Computed values

1. orthorhombic HfO2 [#29], tungsten atom occupying a hafnium lattice site, net spin 1 μB at charge -3 and 0 μB at charge -4: HISS (remark: such values missed their lab check) emission linewidth at 0 K for hole capture by the -4 charge state 0.41 eV
2. 4H-SiC, pair made of a carbon vacancy defect and a sulfur atom occupying a carbon lattice site, on the hexagonal site of C and the quasi-cubic site of C, net spin 1 μB at charge +3 and 0 μB at charge +2: HISS (remark: the pair isn't bound at some charges; such values missed their lab check) emission FWHM at 0 K for electron capture in charge state +3 0.42 eV